Simulation summary

| Formula | Case | Method | Substitution energy [eV] |
|---|---|---|---|
| CaSiO$_{3}$-walstromite | substitutional Bi on the Si site (site 1 of 3), 1 in 6 | PBEsol | 7.62 |